When Zr on Al's site next to a vacancy of N in wurtzite AlN (P63mc) (charge +1, spin 1/2, about Cs symmetry, nucleus: Al with 3 N at 1.86 to 1.90 Å, 2.91 Å from the atom with the most spin) is calculated with DD-PBE0 on HSE06 geometries, the quadrupole coupling eQVzz/h of ²⁷Al is 11.8 MHz and the net spin on the atom (in its Voronoi cell) is 0.144 electrons.